Calculated properties

| Crystal | Symmetry | System | Functional | Remark | Nearest-neighbour distance dNN of Cl (neighbour: Ge), charge -3 [angstrom] |
|---|---|---|---|---|---|
| cristobalite-like germanium diselenide | I-42d | chlorine interstitial defect | DD-RSH-CAM | this charge state isn't settled | 2.31 |